Computed values

At the LAK on r2SCAN+rVV10 geometries level, γ-InSe (R3m) with Br on 3.12% of the Se sites (5.3×10²⁰ cm⁻³) (bulk layered crystal, periodic array of neutral dopants, site beside 3 In (in its layer's upper half, along z), at the undoped r2SCAN+rVV10 lattice, site symmetry 3m, no spin-orbit coupling) (remark: not checked against measurements; another form is close in energy, and other methods may prefer it) shows a ratio of free-electron concentration to dopant concentration of 1.